DFT results

When SrAl(HAsO4)(AsO4)·2H2O [P21] is calculated with r²SCAN+rVV10, the volume is 12.2 Å3/atom. We ran r²SCAN+rVV10 on BiScS3 [P21/m] and found that its volume is 24.4 Å3/atom.